Q: What does AMSET without the carriers' screening of phonons (r2SCAN's bands fitted to HSE06's, with spin-orbit coupling) give for YInTeSe [R3m] (temperature: 300, bands: hse06, carriers: electrons, doping: 19)?
A: The AMSET-predicted Seebeck coefficient α at 300 K for 10¹⁹ cm⁻³ electron doping is -365 μV K⁻¹, the AMSET-calculated power factor (PF) at 300 K, maximised over electron concentration is 10.2 μW/(cm K²), the maximum n-type power factor along the best axis at 300 K (AMSET) is 14.6 μW/(cm K²), the AMSET n-type PF_best/PF_worst at 300 K and the optimal doping for the best axis is 10.0 and the peak dimensionless figure of merit for electron carriers at 300 K with an assumed phonon thermal conductivity κ_ph is 0.24.

Q: What does r2SCANh give for yttrium titanium tantalate [P312]?
A: The electronic dielectric constant is 4.38, the lowest optical phonon frequency ω_opt(Γ) is -29 1/cm and the highest Γ-point phonon frequency including LO–TO splitting is 774 1/cm.